Calculated properties

LDA predicts that CaNi4O8 in R-3m (-1.2% biaxial strain in the (0001) plane) has a highest spin magnetic moment among all atomic sites of 1.219 μB.
PBE+U gives Fe₂Ga₂SiO₈ in C2/m, No. 12 a highest spin magnetic moment among all atomic sites of 4.320 μB.
PBEsol predicts that a freestanding sheet of CoCrO₄ (remark: doubtful) has a highest spin magnetic moment among all atomic sites of 1.646 μB.
PBE gives Cd₃Fe₂As₃P₇ in R3m, No. 160 a highest spin magnetic moment among all atomic sites of 2.670 μB.
PBE predicts that Fe₂SSe in P2₁/m, No. 11 (-2% strain applied along the [100] axis) has a highest spin magnetic moment among all atomic sites of 2.644 μB, a strain energy of 1.434 meV/atom and a tension-positive uniaxial stress of -1.514 GPa.
HSE03 predicts that a freestanding sheet of MnCl₃ has a highest spin magnetic moment among all atomic sites of 4.523 μB.
PBE+U gives CuCrSbO4 in Imma a highest spin magnetic moment among all atomic sites of 2.950 μB.
PBE+U predicts that Co2SO6 in P42/mnm has a highest spin magnetic moment among all atomic sites of 2.990 μB.